Simulation summary

- Cs3Bi2Br9 (space group No. 164): the Wannier-Mott model (on r2SCAN's masses and permittivity) radius of the exciton by the Wannier-Mott model 6.7 Å, binding energy of the exciton by the Wannier-Mott model 0.274 eV
- LiInS2 (space group No. 26): the Wannier-Mott model (on r2SCAN's masses and permittivity) radius of the exciton by the Wannier-Mott model 13.1 Å, binding energy of the exciton by the Wannier-Mott model 0.118 eV
- GaAlSeS2 (space group No. 44): the Wannier-Mott model (on r2SCAN's masses and permittivity) radius of the exciton by the Wannier-Mott model 10.4 Å, binding energy of the exciton by the Wannier-Mott model 0.142 eV
- LiCaAs (space group Pnma): the Wannier-Mott model (on r2SCAN's masses and permittivity) radius of the exciton by the Wannier-Mott model 21.7 Å, binding energy of the exciton by the Wannier-Mott model 0.042 eV
- CsSbSe2 (space group R-3m): the Wannier-Mott model (on r2SCAN's masses and permittivity) radius of the exciton by the Wannier-Mott model 18.8 Å, binding energy of the exciton by the Wannier-Mott model 0.043 eV
- InAlAs2 (space group No. 160): the Wannier-Mott model (on r2SCAN's masses and permittivity) radius of the exciton by the Wannier-Mott model 106.5 Å, binding energy of the exciton by the Wannier-Mott model 0.007 eV
- chalcopyrite CuGaSe2: the Wannier-Mott model (on r2SCAN's masses and permittivity) radius of the exciton by the Wannier-Mott model 85.1 Å, binding energy of the exciton by the Wannier-Mott model 0.009 eV
- NaSb (space group P21/c): the Wannier-Mott model (on r2SCAN's masses and permittivity) radius of the exciton by the Wannier-Mott model 26.8 Å, binding energy of the exciton by the Wannier-Mott model 0.025 eV
- SrCu2SnSe4 (space group No. 40): the Wannier-Mott model (on r2SCAN's masses and permittivity) radius of the exciton by the Wannier-Mott model 37.3 Å, binding energy of the exciton by the Wannier-Mott model 0.021 eV
- CsNa2Sb (space group Pmmn): the Wannier-Mott model (on r2SCAN's masses and permittivity) radius of the exciton by the Wannier-Mott model 26.7 Å, binding energy of the exciton by the Wannier-Mott model 0.043 eV
- spinel MgIn2Se4: the Wannier-Mott model (on r2SCAN's masses and permittivity) radius of the exciton by the Wannier-Mott model 20.6 Å, binding energy of the exciton by the Wannier-Mott model 0.051 eV
- Ag2CuAuI4 (space group No. 82): the Wannier-Mott model (on r2SCAN's masses and permittivity) radius of the exciton by the Wannier-Mott model 27.0 Å, binding energy of the exciton by the Wannier-Mott model 0.046 eV
- Na2ZnGeSe4 (space group No. 82): the Wannier-Mott model (on r2SCAN's masses and permittivity) radius of the exciton by the Wannier-Mott model 15.4 Å, binding energy of the exciton by the Wannier-Mott model 0.090 eV
- Cd2PI (space group No. 26): the Wannier-Mott model (on r2SCAN's masses and permittivity) radius of the exciton by the Wannier-Mott model 24.5 Å, binding energy of the exciton by the Wannier-Mott model 0.047 eV
- Ga2Se3 (space group No. 20): the Wannier-Mott model (on r2SCAN's masses and permittivity) radius of the exciton by the Wannier-Mott model 32.7 Å, binding energy of the exciton by the Wannier-Mott model 0.030 eV
- ZnGa2Se4 (space group No. 112): the Wannier-Mott model (on r2SCAN's masses and permittivity) radius of the exciton by the Wannier-Mott model 30.6 Å, binding energy of the exciton by the Wannier-Mott model 0.035 eV
- Cu2Ga2Te3S (space group C2): the Wannier-Mott model (on r2SCAN's masses and permittivity) radius of the exciton by the Wannier-Mott model 77.4 Å, binding energy of the exciton by the Wannier-Mott model 0.009 eV
- AgAlS2 (space group P3m1): the Wannier-Mott model (on r2SCAN's masses and permittivity) radius of the exciton by the Wannier-Mott model 20.3 Å, binding energy of the exciton by the Wannier-Mott model 0.052 eV
- Zn5O4Cl2 (space group No. 115): the Wannier-Mott model (on r2SCAN's masses and permittivity) radius of the exciton by the Wannier-Mott model 8.4 Å, binding energy of the exciton by the Wannier-Mott model 0.222 eV
- NaNbN2 (space group No. 166): the Wannier-Mott model (on r2SCAN's masses and permittivity) radius of the exciton by the Wannier-Mott model 15.7 Å, binding energy of the exciton by the Wannier-Mott model 0.056 eV
- WMoTe4 (space group No. 187): the Wannier-Mott model (on r2SCAN's masses and permittivity) radius of the exciton by the Wannier-Mott model 21.1 Å, binding energy of the exciton by the Wannier-Mott model 0.023 eV
- Li2C2 (space group No. 71): the Wannier-Mott model (on r2SCAN's masses and permittivity) radius of the exciton by the Wannier-Mott model 3.7 Å, binding energy of the exciton by the Wannier-Mott model 0.632 eV
- Cu2MgGeTe4 (space group No. 31): the Wannier-Mott model (on r2SCAN's masses and permittivity) radius of the exciton by the Wannier-Mott model 73.2 Å, binding energy of the exciton by the Wannier-Mott model 0.009 eV
- CsAg3Te2 (space group No. 12): the Wannier-Mott model (on r2SCAN's masses and permittivity) radius of the exciton by the Wannier-Mott model 31.9 Å, binding energy of the exciton by the Wannier-Mott model 0.031 eV